Crystal; Symmetry; System; Method; Average DOS within approximately ±0.4 eV of the Fermi level [states/eV per atom]
orthorhombic Ba₂AgGa₃; #69; K substituting for Ba (next to 2 Ag and 10 Ga), substituted fraction x = 1/8; HSE03; 0.601